DFT results

Task: estimate the LAK ΔSCF on r²SCAN geometries result for a Pt atom (bonded to 9 Pt at 2.72 to 2.94 Å; in the electrode's outer plane) in a stack of monoclinic HfO2(010) between Pt(111) electrodes (remark: atoms' shifts narrowly missed their lab check; one small model of the interface).
Answer: XPS binding-energy shift of Pt 4f referenced to the average line in the electrode's interior -0.47 eV

Task: estimate the r²SCAN ΔSCF result for a Pt atom (bonded to 9 Pt at 2.70 to 2.84 Å and 2 Al at 2.83 to 2.96 Å; in the electrode's outer plane) in a stack of Pt/a-Al$_{2}$O$_{3}$/Pt junction with (111)-oriented electrodes (remark: atoms' shifts narrowly missed their lab check; one small model of the interface).
Answer: XPS binding-energy shift of Pt 4f referenced to the average line in the electrode's interior -0.03 eV